Computed values

Calculations on nitrogen in-diffusion at Rh(100) (the most weakly bound atom of an adsorbed layer of 5.2 N atoms/nm² (3 per cell), with the others left on the surface, from its most stable site on the surface to that up to 2.15 Å deep) with r2SCAN+rVV10 + harmonic transition-state theory on rescaled rev-vdW-DF2 geometries and vibrations (remark: not checked against measurements) yield a log₁₀(k/s⁻¹) at 200 °C of -3.4, a log₁₀(k/s⁻¹) at 300 °C of -0.6 and a log₁₀(k/s⁻¹) at 400 °C of 1.3.

Calculations on near-surface C out-diffusion in Mo(100) (1.3 C atoms/nm², from its most stable site 2.15 to 4.3 Å deep to that up to 2.15 Å deep) with BEEF-vdW + harmonic transition-state theory on rescaled rev-vdW-DF2 geometries and vibrations (remark: the same calculation in rev-vdW-DF2 missed its lab check) yield a log₁₀(k/s⁻¹) at 200 °C of -1.8, a log₁₀(k/s⁻¹) at 300 °C of 0.8 and a log₁₀(k/s⁻¹) at 400 °C of 2.7.